DFT results

crystal & space group & functional & energy above hull [meV/atom] & cohesive energy [eV/atom] & density [g/cm³] & formation energy with spin-orbit coupling [eV/atom] \\
\hline
HfNb(PO4)3 & R3c & r2SCAN & 0.0 & 6.17 & 3.69 & -2.814 \\